Calculated properties

| compound | space group | case | theory | remark | A({001})/A_total from the Wulff construction [%] |
|---|---|---|---|---|---|
| BaGa3Sn | I4mm | - | r²SCAN+rVV10 | - | 0.8 |
| stannite-type Cu2HgSiTe4 | - | - | r²SCAN+rVV10 | - | 10.8 |
| tetragonal ThSiS | I4/mmm, No. 139 | - | r²SCAN+rVV10 | - | 42.6 |
| CuAu-ordered InGaSb2 | P-4m2, No. 115 | - | r²SCAN | - | 1 |
| tetragonal CuHg2BS4 | I-4, No. 82 | - | r²SCAN+rVV10 | - | 0.0 |
| tetragonal Y4CSe3 | I4/mmm, No. 139 | - | r²SCAN | - | 24.7 |
| tetragonal Be4Te3Se | P-4m2, No. 115 | - | r²SCAN+rVV10 | - | 0.0 |
| tetragonal Hf2Hg | I4/mmm, No. 139 | - | r²SCAN+rVV10 | - | 9 |
| tetragonal LaCoSi3 | I4mm, No. 107 | - | r²SCAN+rVV10 | - | 1.9 |
| tetragonal Zn2Ga | I4/mmm, No. 139 | - | r²SCAN+rVV10 | - | 0.0 |
| tetragonal Cs2HgPdBr6 | I4/mmm, No. 139 | - | r²SCAN+rVV10 | - | 2.1 |
| tetragonal Ga2BiP | P-4m2, No. 115 | - | r²SCAN+rVV10 | - | 0.0 |
| ScZrN2 | P4/mmm | - | r²SCAN | - | 32.5 |
| tetragonal BaAu2Se2 | I41/amd, No. 141 | - | r²SCAN | with most of the surface rearranged | 3.1 |
| tetragonal Sc4Al2O | I4/mmm, No. 139 | - | r²SCAN | - | 34.9 |
| layered perovskite Sr2TiO4 | - | - | r²SCAN | - | 37.7 |
| tetragonal SrNiSn3 | I4mm, No. 107 | - | r²SCAN | - | 3.4 |
| tetragonal MgZnSn2As4 | I-4, No. 82 | - | r²SCAN+rVV10 | - | 1.7 |
| tetragonal Ba2NiScPO3 | P4/nmm, No. 129 | - | r²SCAN | - | 35.6 |
| tetragonal LaIr2Ga2 | P4/nmm, No. 129 | face: (0 0 1) | GGA-PBEsol | - | 3 |
| tetragonal URuSb2 | P4/nmm, No. 129 | - | r²SCAN+rVV10 | - | 6.7 |
| Cs3Ta(O2)4 | I-42m | - | r²SCAN+rVV10 | - | 4.8 |
| Ba3Ta2S7 | I4/mmm | - | r²SCAN | - | 39 |
| tetragonal GdCo2B2 | I4/mmm, No. 139 | - | r²SCAN | - | 10.9 |
| tetragonal BaMnSbF | P4/nmm, No. 129 | - | r²SCAN+rVV10 | - | 0.0 |
| tetragonal Zn2SeS | P-4m2, No. 115 | - | r²SCAN+rVV10 | - | 0.2 |
| tetragonal Bi2O2Te | I4/mmm, No. 139 | - | r²SCAN | - | 0.0 |
| tetragonal Co2O(AsO4) | I41/amd, No. 141 | - | r²SCAN | - | 22.7 |
| Ruddlesden-Popper Sr3Mo2O7 | - | face: (0 0 1) | GGA-PBEsol | - | 38.6 |
| tetragonal Hf2Zr8MnSb5 | I422, No. 97 | - | r²SCAN | - | 2.7 |
| chalcopyrite AgAlTe2 | - | - | r²SCAN+rVV10 | - | 0.0 |
| tetragonal ZnSnSb2 | I-42d, No. 122 | - | r²SCAN+rVV10 | - | 0.0 |